First-principles data

Formula	Space group	Case	Method	Remark	Substitution energy [eV]
Sr2H3I	P-3m1	Te substituting for I, 1 in 4	RPBE	doubtful: it includes the strain energy of another functional's geometry	1.4
ZnSb2O4	P42/mbc	Cu substituting for Zn, 1 in 4	r2SCAN+rVV10	-	2.0
Li₃LaCSe	Cm, monoclinic	As substitutional on Se, 1 in 4	PET-OMat-S (machine-learned potential)	-	1.7
Mg₂SSe	C2/m, monoclinic	Br substitutional on S, under -2.4% of biaxial strain in the (11-20) plane ({110} on the underlying cubic axes), 1 in 9	DFT-LDA	doubtful	1.5
MoReS₃Te	P3m1, trigonal	Sb substitutional on Te, 1 in 4	PET-OMat-S (machine-learned potential)	doubtful: it includes the strain energy of another functional's geometry	-0.2
NaLiNb2O6	R3	Zn substituting for Li, 1 in 4	GGA-PBEsol	doubtful	2.7
SiO₂	P6₃22, hexagonal	Sn substitutional on Si, 1 in 12	PBE+D3	-	4.7
CsOs₂O₆	I4₁/amd, tetragonal	Ba substitutional on Cs, 1 in 4	GGA-PBEsol	doubtful	-2.2
Cu₂ZnSnS₄	I4̄2m, tetragonal	Ga substitutional on Sn, 1 in 4	PET-OMAD-S (machine-learned potential)	-	-0.8
Ga₅AlAs₆	P3m1, trigonal	Si substitutional on Ga (site 3 of 5), 1 in 15	PET-OMat-S (machine-learned potential)	-	1.0
Zr8CN7	P-1	O substituting for N (site 2 of 4), 1 in 14	GGA-PBEsol	doubtful: it includes the strain energy of another functional's geometry	-1.2
Ge₄SSe₂Te	R3m, rhombohedral	As substitutional on Se (site 1 of 2), 1 in 8	GGA-PBE	-	0.8
cubic Laves phase NaAu₂	-	In substitutional on Au, 1 in 16	PET-MAD-S 1.6 (machine-learned potential)	-	0.0
LaMo6S8	R-3	Br substituting for S (4-fold site), 1 in 16	PET-OMAD-S (machine-learned potential)	-	0.9
Ga2PAs	Pm	Ge substituting for As (site 1 of 3), 1 in 6	rSCAN	doubtful: it includes the strain energy of another functional's geometry	1.5
Heusler LiAg₂Sn	-	Hf substitutional on Sn, 1 in 8	r2SCAN meta-GGA	-	1.7
willemite-II Si3N4	I-43d	O substituting for N, 1 in 16	GGA-PBE	doubtful: it includes the strain energy of another functional's geometry	0.8
cubic Laves phase ScNi₂	-	Ta substitutional on Sc, 1 in 8	GGA-PBE	-	1.1
HgSe	R3m	As substituting for Se, under -1.2% of biaxial strain in the (111) plane, 1 in 16	MACE-MPA-0 (machine-learned potential)	-	0.8
Lu₂Zn₁₇	R3̄m, rhombohedral	Ga substitutional on Zn (10-fold site), 1 in 34	PET-OMAD-S (machine-learned potential)	-	0.2
GaAl₅N₆	Cm, monoclinic	Ge substitutional on Al (site 2 of 5), 1 in 10	SevenNet-l3i5 (machine-learned potential)	-	4.0
ZrFePdSi₂	I4̄m2, tetragonal	W substitutional on Zr, 1 in 5	GGA-PBE	-	3.7
PbSi₁₁	P3m1, trigonal	Al substitutional on Si (site 5 of 11), 1 in 44	GGA-PBEsol	-	0.5
InAl₃O₆	R3, rhombohedral	Zr substitutional on Al (site 1 of 3), 1 in 12	GGA-PBE	-	1.0
HfTiCl₈	P2, monoclinic	Se substitutional on Cl (site 4 of 4), 1 in 24	SevenNet-l3i5+D3(BJ) (machine-learned potential)	-	2.2
InGaTe2	P-6m2	Fe substituting for Ga, 1 in 8	PBE+D3(BJ)	-	1.5
baddeleyite-type HfO₂	-	F substitutional on O (4-fold site), 1 in 16	r2SCAN meta-GGA	doubtful	2.4
CoCuSi₂	Pmc2₁, orthorhombic	Pd substitutional on Co, 1 in 8	r2SCAN+rVV10	doubtful: it includes the strain energy of another functional's geometry	0.3
SnC₃O₈	C2, monoclinic	B substitutional on C (site 2 of 2), 1 in 6	vdW-DF2	doubtful: it includes the strain energy of another functional's geometry	-3.7
ScBAs₂	Cm, monoclinic	Cd substitutional on Sc (12-fold site), 1 in 9	DFT-LDA	doubtful: it includes the strain energy of another functional's geometry	3.2
chalcopyrite CdGeAs₂	-	Sn substitutional on Ge, 1 in 8	r2SCAN meta-GGA	-	-0.1
GaAlPSb	R3m	Se substituting for P, 1 in 7	PET-MAD-S 1.6 (machine-learned potential)	-	-0.1